ordered ZrS0.5SeTe0.5 [Pm], sheet, 1L by PBE+D3(BJ) -> mean distance to the nearest neighbour 2.649 Å, height between the outermost atoms 3.515 Å, lattice constant a 3.745 Å, lattice constant b 6.502 Å